Simulation summary

With r2SCAN, we obtain for a Si dangling bond (backed by one Ge, one O and one Si) with added O near the interface of HfO2/SiO2 on Si0.5Ge0.5(001) strained to Si (Si₀.₅Ge₀.₅ side, 0.6 Å from interface 1, i.e. the upper (001) face of Si₀.₅Ge₀.₅ meeting SiO₂) (remark: one site in one model; shallow levels aren't counted; a lower structure may be missing; the passivant also bonds to other atoms) a stable charge state across the Si₀.₅Ge₀.₅ band gap of -1 e.